First-principles data

osmium (P6_3/mmc, #194) by PBEsol + non-self-consistent spin-orbit coupling on rescaled r²SCAN geometries (remark: not checked against measurements) → area-normalised bulk conductance in the ballistic limit ([1-210] direction, 300 K) 1.13 ×10¹⁵ S/m²
bare, unpassivated (110) RuAl, surface Ru atom (bonded to 6 Al and 4 Ru, and to N of the adsorbate; 0.2 Å above the adsorbate-free surface's top heavy atom) beside intact adsorbed HNEt2, coverage 1.00 per nm² by r²SCAN+rVV10 → shortest Ru-Al bond distance 2.58 angstrom, longest Ru-Al bond distance 2.69 angstrom, shortest Ru–Ru bond length 2.98 angstrom, upper end of the Ru–Ru bond-length range 3.11 angstrom, d(Ru–N_ads) 2.31 angstrom